When HCl adsorbed on the Si-terminated C54 TiSi2(111) surface is calculated with optB88-vdW//rev-vdW-DF2 (remark: the same calculation in rev-vdW-DF2 missed its lab check), the energy of adsorption (negative = exothermic) is -0.26 eV.
When pyridine adsorbed on bare TiN(100) (adsorbed as the whole molecule, 0.86 per square nanometre) is calculated with rev-vdW-DF2 (remark: the same calculation in r2SCAN+rVV10 missed its lab check), the adsorption energy, defined as E(adsorbate/surface) − E(surface) − E(free adsorbate) is -0.93 eV.